Calculated properties

With transition-state theory on optB88-vdW//r2SCAN+rVV10, we obtain for bis(ethylcyclopentadienyl)ruthenium adsorbed on a full inhibitor layer of CF3COOH (bound by CF3COOH + NH2* → C2O2F3* + NH3; 3.4 per nm²) on amorphous Si3N4 surface with 4.3 NH2 nm⁻² and 4.3 NH nm⁻² (1.16 nm² periodic slab, gas held at 10 Pa) (remark: not checked against measurements; one patch of a glass that a learned potential made; the slab has a lower form; with estimated vibrations) a base-10 logarithm of the equilibrium fractional coverage of the intact adsorbate at 250 °C, without reactions of -6.0.
Calculations on tricarbonyl(trimethylenemethane)ruthenium adsorbed on a full inhibitor layer of benzotriazole (bound by benzotriazole + OH* → C6H4N3* + H2O; 2.1 per nm²), less one molecule per cell, on OH-terminated amorphous SiO2 (4.1 OH nm⁻²) (1.45 nm² periodic slab, gas held at 10 Pa) with transition-state theory on r2SCAN+rVV10 (remark: not checked against measurements; one patch of a glass that a learned potential made; the reference layer relaxed to a lower form; the slab has a lower form; with estimated vibrations) yield a base-10 logarithm of the equilibrium fractional coverage of the intact adsorbate at 250 °C, without reactions of -7.4.
With transition-state theory on r2SCAN+rVV10, we obtain for H2 adsorbed on a full inhibitor layer of ethanol (bound by EtOH → C2H5O* + ½ H2; 4.7 per nm²) on clean (111) facet of Cu (1.48 nm² periodic slab, gas held at 10 Pa) (remark: this method missed its lab check on layers' densities and losses) a base-10 logarithm of the equilibrium fractional coverage of the intact adsorbate at 250 °C, without reactions of -7.3.
With transition-state theory on rev-vdW-DF2//r2SCAN+rVV10, we obtain for tricarbonyl(trimethylenemethane)ruthenium adsorbed on a full inhibitor layer of butyltrihydroxysilane (bound by Si(nBu)(OH)3 → SiC4H11O3* + ½ H2; 5.6 per nm²), less one molecule per cell, on clean TiN(100) surface (1.78 nm² periodic slab, gas held at 10 Pa) (remark: not checked against measurements; with estimated vibrations) a base-10 logarithm of the equilibrium fractional coverage of the intact adsorbate at 250 °C, without reactions of -9.1.
Calculations on (2,4-dimethylpentadienyl)(ethylcyclopentadienyl)ruthenium adsorbed on a full inhibitor layer of acetylacetone (enol) (bound by Hacac → C5H7O2* + ½ H2; 2.5 per nm²) on clean (0001) facet of Ru (1.57 nm² periodic slab, gas held at 10 Pa) with transition-state theory on optB88-vdW//r2SCAN+rVV10 (remark: not checked against measurements; with estimated vibrations) yield a base-10 logarithm of the equilibrium fractional coverage of the intact adsorbate at 250 °C, without reactions of -4.6.
With transition-state theory on rev-vdW-DF2//r2SCAN+rVV10, we obtain for H2 adsorbed on bare cubic TaN(100), distorted (1.54 nm² periodic slab, gas held at 10 Pa) (remark: not checked against measurements; a structure isn't fully relaxed; its electronic state is in doubt; the ideal slab's distortion is peculiar to this cell) a base-10 logarithm of the equilibrium fractional coverage of the intact adsorbate at 250 °C, without reactions of -9.4.
Calculations on Mo(CO)6 adsorbed on a full inhibitor layer of benzotriazole (bound by benzotriazole → C6H5N3*; 2.0 per nm²), less one molecule per cell, on bare W(110) (1.48 nm² cell, gas at 10 Pa) with transition-state theory on rev-vdW-DF2//r2SCAN+rVV10 (remark: not checked against measurements; with estimated vibrations) yield a base-10 logarithm of the equilibrium fractional coverage of the intact adsorbate at 250 °C, without reactions of -11.3.
With transition-state theory on HSE06-D3(BJ)//r2SCAN+rVV10, we obtain for MoCl5 adsorbed on a full inhibitor layer of 1,2,4-triazole (bound by triazole + OH* → C2H2N3* + H2O; 2.7 per nm²), less one molecule per cell, on amorphous Al2O3 with 7.2 OH per nm² (1.11 nm² cell, gas at 10 Pa) (remark: not checked against measurements; one patch of a glass that a learned potential made; the slab has a lower form; with estimated vibrations) a base-10 logarithm of the equilibrium fractional coverage of the intact adsorbate at 400 °C, without reactions of -0.3.
With transition-state theory on r2SCAN+rVV10, we obtain for tetrakis(dimethylamido)molybdenum adsorbed on a full inhibitor layer of (dimethylamino)trimethylsilane (bound by SiMe3(NMe2) → SiC5H14N* + ½ H2; 2.0 per nm²) on clean (110) facet of Mo (1.54 nm² periodic slab, gas held at 10 Pa) (remark: not checked against measurements; with estimated vibrations) a base-10 logarithm of the equilibrium fractional coverage of the intact adsorbate at 250 °C, without reactions of -9.6.
Calculations on H2 adsorbed on a full inhibitor layer of trimethoxy(propyl)silane (bound by Si(nPr)(OMe)3 + H* → SiC5H13O2* + CH4O; 1.6 per nm²) on amorphous Ta2O5 with 4.7 OH per nm² (1.27 nm² cell, gas at 10 Pa) with transition-state theory on rev-vdW-DF2//r2SCAN+rVV10 (remark: r2SCAN+rVV10 missed its lab check on layers' densities and losses; one patch of a glass that a learned potential made; the slab has a lower form) yield a base-10 logarithm of the equilibrium fractional coverage of the intact adsorbate at 250 °C, without reactions of -8.6.
With transition-state theory on optB88-vdW//r2SCAN+rVV10, we obtain for Ge2H6 adsorbed on bare Si(100), with buckled dimers (p(2×2)) (1.18 nm² cell, gas at 10 Pa) (remark: not checked against measurements) a base-10 logarithm of the equilibrium fractional coverage of the intact adsorbate at 250 °C, without reactions of -5.2.
Calculations on methoxo(methyl)bis(methylcyclopentadienyl)hafnium adsorbed on OH-terminated amorphous TiO2 (4.1 OH nm⁻²) (1.46 nm² periodic slab, gas held at 10 Pa) with transition-state theory on optB88-vdW//r2SCAN+rVV10 (remark: not checked against measurements; one patch of a glass that a learned potential made) yield a base-10 logarithm of the equilibrium fractional coverage of the intact adsorbate at 250 °C, without reactions of -3.0.
Calculations on methoxo(methyl)bis(methylcyclopentadienyl)hafnium adsorbed on a full inhibitor layer of butanethiol (bound by BuSH + OH* → C4H9S* + H2O; 3.3 per nm²) on OH-terminated amorphous HfO2 (6.7 OH nm⁻²) (1.19 nm² periodic slab, gas held at 10 Pa) with transition-state theory on ωB97M-V//r2SCAN+rVV10 (remark: not checked against measurements; one patch of a glass that a learned potential made; with estimated vibrations) yield a base-10 logarithm of the equilibrium fractional coverage of the intact adsorbate at 250 °C, without reactions of -3.7.